Simulation summary

[r²SCAN] O vacancy with added F near the amorphous HfO2/amorphous InGaZnO4 interface, a-HfO2 side of interface 1, d = 5.7 Å (remark: one site in one model; a lower structure may be missing; not checked against measurements): binding energy (positive if bound) relative to interstitial F 5.5 Å into the amorphous HfO2 (Fermi level at the VBM of amorphous InGaZnO4) = 1.23 eV, binding energy (positive if bound) relative to interstitial F 5.5 Å into the amorphous HfO2 (Fermi level at mid-gap of amorphous InGaZnO4) = 1.23 eV